DFT results

Task: estimate the DFT (PBEsol) result for HfSnS$_4$ (space group P-3m1, trigonal) (P = 0.5 GPa).
Answer: electron effective mass 0.42 m_e

Task: estimate the PET-MAD-S 1.6 (machine-learned potential) result for TiRuIrAl (space group P4mm, tetragonal) (+3% uniaxial deformation along [001]) (remark: without LO-TO splitting).
Answer: ω$_{max}$(Γ) 399 cm^-1